V2MoO6 [P42/mnm] by r²SCAN -> mean density of states in a window of roughly ±0.4 eV centred on E_F 0.414 states/eV per atom, spin polarization around the Fermi energy 53.67 %, largest local spin magnetic moment μ_spin 0.990 μ_B
TiSi3O8 [C2] by SevenNet-0 (machine-learned potential) -> ΔH_f -2.9 eV per atom
Pt2In3 [P-3m1] by MS2 (remark: doubtful: the average over energy may be far from the value at the Fermi level itself, and can even change the other way) -> mean density of states in a window of roughly ±0.2 eV centred on E_F 0.222 states/eV per atom
In4NSb3 [P-4m2] by PBEsol -> incompressibility 54 GPa